[transition-state theory on r2SCAN+rVV10] single gold adatom on a bare TaC(100) surface (remark: this method missed its lab check on barriers; only a scale, as the barrier is under 3 kT): k_hop per path along the easiest direction (T = 25 °C) = 7.5e+10 s⁻¹, k_hop per path along the easiest direction (T = 100 °C) = 1.3e+11 s⁻¹, k_hop per path along the easiest direction (T = 250 °C) = 2.5e+11 s⁻¹, k_hop per path along the easiest direction (T = 400 °C) = 3.6e+11 s⁻¹
[transition-state theory on r2SCAN+rVV10] isolated Co adatom on Mo(110) with 25% Bi in the top layer (remark: not checked against measurements; a lower site may have been missed; the adatom is metastable, as it's lower once it enters or rearranges the surface; functionals disagree on its spin; the added element's arrangement is assumed): k_hop per path along the easiest direction (T = 25 °C) = 0.00084 s⁻¹, k_hop per path along the easiest direction (T = 100 °C) = 1.2 s⁻¹, k_hop per path along the easiest direction (T = 250 °C) = 5100 s⁻¹, k_hop per path along the easiest direction (T = 400 °C) = 520000 s⁻¹
[transition-state theory on HSE06//r2SCAN+rVV10 with r2SCAN+rVV10's prefactor] lone niobium adatom on monolayer MoTe2 (remark: the same calculation in r2SCAN+rVV10 missed its lab check on barriers; the adatom is metastable, as it's lower once it enters or rearranges the surface): k_hop per path along the easiest direction (T = 25 °C) = 15000 s⁻¹, k_hop per path along the easiest direction (T = 100 °C) = 820000 s⁻¹, k_hop per path along the easiest direction (T = 250 °C) = 8e+07 s⁻¹, k_hop per path along the easiest direction (T = 400 °C) = 1e+09 s⁻¹
[transition-state theory on r2SCAN+rVV10] a single C adatom on bare CoSi2(111), ending in a Si-Co-Si trilayer (remark: this method missed its lab check on barriers): k_hop per path along the easiest direction (T = 25 °C) = 220 s⁻¹, k_hop per path along the easiest direction (T = 100 °C) = 30000 s⁻¹, k_hop per path along the easiest direction (T = 250 °C) = 8.2e+06 s⁻¹, k_hop per path along the easiest direction (T = 400 °C) = 1.8e+08 s⁻¹
[transition-state theory on PBEsol with r2SCAN+rVV10's prefactor] a single Cu adatom on Zn(0001) (remark: the same calculation in r2SCAN+rVV10 missed its lab check on barriers; only a scale, as the barrier is under 3 kT): k_hop per path along the easiest direction (T = 25 °C) = 6.4e+11 s⁻¹, k_hop per path along the easiest direction (T = 100 °C) = 8.2e+11 s⁻¹, k_hop per path along the easiest direction (T = 250 °C) = 1.1e+12 s⁻¹, k_hop per path along the easiest direction (T = 400 °C) = 1.3e+12 s⁻¹
[transition-state theory on RPBE with r2SCAN+rVV10's prefactor] one Al adatom on strained Ta(110) (εxx = εyy = +1.5%) (remark: not checked against measurements): k_hop per path along the easiest direction (T = 25 °C) = 210000 s⁻¹, k_hop per path along the easiest direction (T = 100 °C) = 6.5e+06 s⁻¹, k_hop per path along the easiest direction (T = 250 °C) = 3.2e+08 s⁻¹, k_hop per path along the easiest direction (T = 400 °C) = 2.8e+09 s⁻¹
[transition-state theory on r2SCAN+rVV10 with PBEsol's prefactor] a single Os adatom on Hf(0001) (remark: this method missed its lab check on barriers; the program warned about an electronic state; the slab's magnetism may be an artefact): k_hop per path along the easiest direction (T = 25 °C) = 2.5e+08 s⁻¹, k_hop per path along the easiest direction (T = 100 °C) = 1.7e+09 s⁻¹, k_hop per path along the easiest direction (T = 250 °C) = 1.4e+10 s⁻¹, k_hop per path along the easiest direction (T = 400 °C) = 4.7e+10 s⁻¹
[transition-state theory on r2SCAN+rVV10] a single Au adatom on Ru(0001) under 1.5% of biaxial compression (remark: not checked against measurements; the program warned about an electronic state; only a scale, as the barrier is under 3 kT): k_hop per path along the easiest direction (T = 250 °C) = 9.9e+10 s⁻¹, k_hop per path along the easiest direction (T = 400 °C) = 1.7e+11 s⁻¹
[transition-state theory on PBEsol with r2SCAN+rVV10's prefactor] single yttrium adatom on a bare GaN(10-10) surface (remark: the same calculation in r2SCAN+rVV10 missed its lab check on barriers; the adatom is metastable, as it's lower once it enters or rearranges the surface): k_hop per path along the easiest direction (T = 25 °C) = 0.00025 s⁻¹, k_hop per path along the easiest direction (T = 100 °C) = 0.48 s⁻¹, k_hop per path along the easiest direction (T = 250 °C) = 2700 s⁻¹, k_hop per path along the easiest direction (T = 400 °C) = 320000 s⁻¹
[transition-state theory on r2SCAN+rVV10] a single Ge adatom on Rh(100) (remark: this method missed its lab check on barriers; the program warned about an electronic state): k_hop per path along the easiest direction (T = 25 °C) = 5.2e-05 s⁻¹, k_hop per path along the easiest direction (T = 100 °C) = 0.13 s⁻¹, k_hop per path along the easiest direction (T = 250 °C) = 1000 s⁻¹, k_hop per path along the easiest direction (T = 400 °C) = 140000 s⁻¹
[transition-state theory on RPBE with r2SCAN+rVV10's prefactor] adsorbed Na monomer on TiN(111) with a full NH overlayer that continues the N sublattice (remark: the same calculation in r2SCAN+rVV10 missed its lab check on barriers; an idealized termination): k_hop per path along the easiest direction (T = 25 °C) = 3.7e+08 s⁻¹, k_hop per path along the easiest direction (T = 100 °C) = 2.5e+09 s⁻¹, k_hop per path along the easiest direction (T = 250 °C) = 2.3e+10 s⁻¹, k_hop per path along the easiest direction (T = 400 °C) = 7.9e+10 s⁻¹
[transition-state theory on rev-vdW-DF2 with r2SCAN+rVV10's prefactor] single platinum adatom supported on monolayer HfSe2 in the 1T phase (remark: the same calculation in r2SCAN+rVV10 missed its lab check on barriers): k_hop per path along the easiest direction (T = 25 °C) = 1600 s⁻¹, k_hop per path along the easiest direction (T = 100 °C) = 110000 s⁻¹, k_hop per path along the easiest direction (T = 250 °C) = 1.3e+07 s⁻¹, k_hop per path along the easiest direction (T = 400 °C) = 2e+08 s⁻¹
[transition-state theory on PBEsol with r2SCAN+rVV10's prefactor] tin adatom on copper (110) (remark: the same calculation in r2SCAN+rVV10 missed its lab check on barriers): k_hop per path along the easiest direction (T = 25 °C) = 6.2e+07 s⁻¹, k_hop per path along the easiest direction (T = 100 °C) = 4.8e+08 s⁻¹, k_hop per path along the easiest direction (T = 250 °C) = 5e+09 s⁻¹, k_hop per path along the easiest direction (T = 400 °C) = 1.8e+10 s⁻¹
[transition-state theory on r2SCAN+rVV10] fluorine adatom on gold (100) (remark: this method missed its lab check on barriers; only a scale, as the barrier is under 3 kT): k_hop per path along the easiest direction (T = 400 °C) = 4.5e+11 s⁻¹
[transition-state theory on PBEsol with r2SCAN+rVV10's prefactor] a single Ag adatom on bare InAs(110) (remark: the same calculation in r2SCAN+rVV10 missed its lab check on barriers; only a scale, as the barrier is under 3 kT): k_hop per path along the easiest direction (T = 250 °C) = 8.5e+10 s⁻¹, k_hop per path along the easiest direction (T = 400 °C) = 1.6e+11 s⁻¹
[transition-state theory on RPBE with r2SCAN+rVV10's prefactor] single silver adatom on a bare TiC(100) surface (remark: the same calculation in r2SCAN+rVV10 missed its lab check on barriers): k_hop per path along the easiest direction (T = 25 °C) = 7.1e+07 s⁻¹, k_hop per path along the easiest direction (T = 100 °C) = 4.1e+08 s⁻¹, k_hop per path along the easiest direction (T = 250 °C) = 3.1e+09 s⁻¹, k_hop per path along the easiest direction (T = 400 °C) = 9.5e+09 s⁻¹
[transition-state theory on PBEsol with r2SCAN+rVV10's prefactor] single zinc adatom supported on monolayer PtS2 in the 1T phase (remark: the same calculation in r2SCAN+rVV10 missed its lab check on barriers): k_hop per path along the easiest direction (T = 25 °C) = 7.2e+09 s⁻¹, k_hop per path along the easiest direction (T = 100 °C) = 3e+10 s⁻¹, k_hop per path along the easiest direction (T = 250 °C) = 1.5e+11 s⁻¹, k_hop per path along the easiest direction (T = 400 °C) = 3.7e+11 s⁻¹
[transition-state theory on rev-vdW-DF2 with r2SCAN+rVV10's prefactor] single Cu adatom on monolayer h-BN under 3% of biaxial tension (remark: the same calculation in r2SCAN+rVV10 missed its lab check on barriers): k_hop per path along the easiest direction (T = 25 °C) = 4.3e+10 s⁻¹
[transition-state theory on RPBE with r2SCAN+rVV10's prefactor] single Co atom adsorbed on Ag(111) at a biaxial strain of −3% (remark: not checked against measurements; only a scale, as the barrier is under 3 kT): k_hop per path along the easiest direction (T = 25 °C) = 5.3e+11 s⁻¹, k_hop per path along the easiest direction (T = 100 °C) = 6.9e+11 s⁻¹, k_hop per path along the easiest direction (T = 250 °C) = 9.3e+11 s⁻¹, k_hop per path along the easiest direction (T = 400 °C) = 1.1e+12 s⁻¹